First-principles data

1. monoclinic Ag-Cu-Al compound Ag2CuAl9 in C2/m: HISS+SOC electronic density of states near the Fermi level (within about 0.4 eV) 0.254 states/eV per atom
2. cubic potassium thallium ruthenium fluoride KTlRuF6 in F-43m: SevenNet-l3i5 (machine-learned potential) (remark: without LO-TO splitting) highest-frequency Γ mode without LO–TO splitting 533 cm^-1
3. TaCoIrNi in Pmmm: PBEsol+SOC magnetic moment per atom 0.16 μ_B/atom
4. Ba2MnTeO6 in P4/mmm: MACE-MPA-0 (machine-learned potential) compression modulus 98 GPa
5. orthorhombic gallium aluminum selenide GaAlSe3 in Cmc2_1, biaxially strained by +1.2% in the (010) plane: r2SCAN+D3(BJ) electron effective mass m* 0.41 mₑ
6. rhombohedral Eu-Pt-Al compound EuPtAl2 in R-3m: DFT-r2SCAN min. optical phonon freq. at Γ (imag. as negative) 70.50 cm^-1
7. Ti6Cd2C in Fm-3m, on the lattice of Ti6Al2C: BEEF-vdW electronic density of states near the Fermi level (within about 0.2 eV) 1.434 states/eV per atom
8. Mn3N2 in I4/mmm, +2% biaxial strain in the (001) plane: OFR2 (remark: not the ground state) magnetic moment per atom 1.43 μ_B/atom